Calculated properties

1. Cs2MgCdAs2 (P-4m2): M06-2X computed E$_g$ 3.06 eV
2. Y$_2$Se$_2$Te (#71): GW (G₀W₀@PBEsol) computed E$_g$ 2.26 eV
3. CdAlCl$_4$ (#2), two-dimensional (2D) nanosheet, 2-layer stack: mBEEF computed E$_g$ 3.43 eV
4. CaMg2S3 (Immm): LDA computed E$_g$ 2.86 eV
5. Fe$_2$GaB$_2$ (#65): r2SCAN computed E$_g$ 0.00 eV
6. SrMgAu (#62): OFR2 computed E$_g$ 0.00 eV
7. CaPtGa$_2$, (010) slab, about 10 Å thick, with barium in place of the outermost calcium: optB88-vdW computed E$_g$ 0.00 eV
8. Hf$_6$ZrTi$_2$ (#191), (10$\bar{1}$0)-oriented surface, 16.8 Å slab: HSE06 computed E$_g$ 0.00 eV
9. Ac$_4$Ag$_4$O$_4$SeS$_3$ (#107): HSEsol computed E$_g$ 2.02 eV
10. Ru$_4$Ni (#71), (010)-oriented surface, 7.4 Å slab: optB86b-vdW computed E$_g$ 0.00 eV
11. Hg6As3PCl4 (P1): HSE06+D3 computed E$_g$ 1.52 eV
12. BaGaAlS$_4$ (#125): DD-r2SCANH computed E$_g$ 4.58 eV